With DFT-HSE06, we obtain for P substituting for S (site 3 of 4) in HgZn3S4 in Pm (1 in 16) a calculated widest gap in the density of states around EF of 2.155 eV and a calculated occupied-unoccupied gap of 0.000 eV.

Calculations on a neutral Sn_Sb center in Pd2 Sb1 Sn4 in R-3m (28 atoms per supercell) with DFT-HSE06 yield a N(E) within ~0.4 eV of EF of 0.391 states/eV per atom.

With DFT-r2SCAN, we obtain for a neutral V_Au center (next to 2 Ag and 10 Au) in Ag2 Au7 in P-31m (27 atoms per supercell) an average outward breathing displacement of the defect's nearest neighbours of -0.057 Å and a maximum change in position of a host atom of 0.080 Å.

With DFT-r2SCAN, we obtain for a C3 W2 Zr2(11-20) slab in R-3m (d_slab = 6.3 Å) a N(E) within ~0.2 eV of EF of 0.501 states/eV per atom.

Calculations on an Ag1 Hf2 Zn2(100) slab in P4/mbm (d_slab = 10.0 Å) with DFT-PBEsol yield a N(E) within ~0.2 eV of EF of 0.850 states/eV per atom.

With DFT-r2SCAN, we obtain for Al2 Fe3 Ge1 in P63/mmc a cell volume per atom of 13.0 Å³ per atom.

Calculations on a Ga1 Hf5 Mn4(110) slab in P4/mmm (d_slab = 8.9 Å) with HISS yield a calculated energy gap of 0.00 eV.

With PET-OMat-S (machine-learned potential), we obtain for a neutral H_i center in Ni in R-3m (vs. pure elements, 27 atoms/cell) an E_f of 0.04 eV.

With rVV10, we obtain for a neutral V_W center in Mn1 N2 W1 in P63/mmc (vs. pure elements, 32 atoms/cell) (remark: doubtful: it includes the strain energy of another functional's geometry) an E_f of 0.37 eV.

Calculations on the (10-10) surface of Ti2Si in P-62m (11.8 Å film) with DFT-HSE06 yield a calculated energy gap of 0.00 eV.

Calculations on a Bi1 C4 Y8(110) slab in C2/m (d_slab = 10.4 Å) with DFT-r2SCAN yield a work function φ of 2.73 eV.

Calculations on GdTe3 in Cmcm with HSE06+D3(BJ) yield a highest spin magnetic moment among all atomic sites of 7.095 Bohr magnetons.

Calculations on a neutral N_i center in Al4 Au3 Ca2 In1 in P-4m2 (vs. pure elements, 30 atoms/cell) with BEEF-vdW (remark: doubtful: it includes the strain energy of another functional's geometry) yield an E_f of -0.25 eV.

With DFT-r2SCAN, we obtain for a Fe5 Ga1(010) slab in C2/m (d_slab = 8.0 Å) a calculated energy gap of 0.00 eV.

With BLYP, we obtain for VCoGe in Pnma a N(E) within ~0.4 eV of EF of 0.926 states/eV per atom.

Calculations on Rh2PdZn3 in P4/mmm with mTASK yield a N(E) within ~0.4 eV of EF of 0.418 states/eV per atom.

With DFT-HSE06, we obtain for a neutral K vacancy in KCuH2 in I-42d (32-atom cell) a calculated widest gap in the density of states around EF of 3.472 eV and a calculated occupied-unoccupied gap of 0.000 eV.

Calculations on a Co1 Fe4(010) slab in Fmmm (d_slab = 7.9 Å) with DFT-PBEsol yield a net magnetization of 2.35 Bohr magnetons per atom.

Calculations on a Se_Br center in Br2 I4 Pt1 Rb2 in I4/mmm (1 of 8 replaced) with r2SCAN+D3(BJ) yield a net spin magnetization integrated over the cell of 1 Bohr magnetons and a highest spin magnetic moment among all atomic sites of 0.518 Bohr magnetons.

Calculations on a neutral N vacancy (site 4 of 5) in Ti3Cr3CN5 in P3m1 (48-atom cell, from the pure elements) with DFT-HSE06 (remark: not the ground state; doubtful: it includes the strain energy of another functional's geometry) yield an E_f of 2.27 eV.

With DFT-r2SCAN, we obtain for an Ir1 La3 Ni2 Zn3(10-10) slab in P-62m (d_slab = 12.3 Å) a mean nearest-neighbour (NN) spacing of 2.693 Å, a film thickness (nucleus to nucleus) of 11.18 Å and a shortest interatomic distance of 2.579 Å.

Calculations on Al1 Ba2 Ca1 Ga1 P4 in Cm with DFT-HSE06 yield a formation energy per atom of -1.04 eV/atom.

With DFT-r2SCAN, we obtain for an Al1 Fe4 Si2 V1(11-20) slab in R-3m (d_slab = 3.9 Å) (remark: doubtful) a net magnetization of 0.92 Bohr magnetons per atom.

With DFT-r2SCAN, we obtain for Bi1 Fe2 O8 Sb1 in Immm (remark: not the ground state) a formation energy per atom of -1.37 eV/atom.